Simulation summary

According to r²SCAN, Cu3CaSi3GeO12 (R-3) has a magnetic moment of 0.15 μB per atom. At the GGA-PBEsol level, the (1 1 0) face of ZnCo4 (I4/m) (7.8 Å film) shows a magnetic moment of 1.28 μB per atom. At the GGA-PBEsol level, the (10-10) face of MnTaGe (P-62m) (5.6 Å film) shows a magnetic moment of 0.43 μB per atom. At the GGA-PBEsol level, the (1 1 0) face of IrFe4 (I4/m) (13.7 Å film) shows a magnetic moment of 2.15 μB per atom. At the HSE level, the (0001) face of Ni3Mg (P63/mmc) (6.2 Å film) (remark: doubtful) shows a magnetic moment of 0.59 μB per atom. At the rVV10 level, a sheet of FeTa2S6 (C2/m) (2 layers) shows a magnetic moment of 0.23 μB per atom. At the r²SCAN level, the (1 1 0) face of ZnCoMn2 (P4mm) (4.0 Å film) shows a magnetic moment of 2.20 μB per atom. According to r²SCAN, AlMn2Si (I4/mmm) has a magnetic moment of 1.20 μB per atom. At the r²SCAN level, the (10-10) face of Ni3MnMg2 (P63/mmc) (4.2 Å film) shows a magnetic moment of 0.86 μB per atom. According to HSE, the (100) surface of GdCuOSe (P4/nmm) (5.8 Å film) has a magnetic moment of 1.75 μB per atom. At the r²SCAN level, the (11-20) face of NiCoFe2 (R3m) (3.7 Å film) shows a magnetic moment of 2.21 μB per atom. At the r²SCAN level, MoRbPO5Cl (P4/nmm) shows a magnetic moment of 0.11 μB per atom. At the GGA-PBEsol level, the (0 1 0) face of cerium niobate (C2/c) (16.8 Å film) shows a magnetic moment of 0.17 μB per atom. At the GGA-PBEsol level, Ag3Co7 (Amm2) shows a magnetic moment of 1.15 μB per atom. According to optB86b-vdW+SOC, the (1 1 0) face of wolframite-type iron(II) molybdate (3.6 Å film) has a magnetic moment of 0.67 μB per atom. At the r²SCAN level, Mo4CrTaC4 (P2/m) shows a magnetic moment of 0.16 μB per atom. At the r²SCAN level, a (100) film of Ca2CuFeO3S (about 8 Å thick, with Al for the outermost Fe) shows a magnetic moment of 0.31 μB per atom. According to GGA-PBEsol, the (1 0 1) face of CuNi4Co (P4/mmm) (7.2 Å film) has a magnetic moment of 0.70 μB per atom. At the GAM level, the (1 1 0) face of HgMnK2Cl6 (P-1) (3.6 Å film) (remark: not the ground state) shows a magnetic moment of 0.50 μB per atom. At the GGA-PBEsol level, gadolinium cuprate (I4/mmm) shows a magnetic moment of 2.00 μB per atom. According to GGA-PBEsol, the (110) surface of CrIr (P4/mmm) (13.1 Å film) (remark: doubtful: the cells may be in different spin or electronic states, so their differences needn't come from the stated change) has a magnetic moment of 0.18 μB per atom. At the HSE level, NaCl-type plutonium monotelluride shows a magnetic moment of 2.96 μB per atom. At the optPBE-vdW level, the (11-20) face of Ni3Co3Fe (R3m) (3.7 Å film) shows a magnetic moment of 1.45 μB per atom. According to HSE, the (1 0 0) face of GaCoMn (I4mm) (5.9 Å film) has a magnetic moment of 1.83 μB per atom.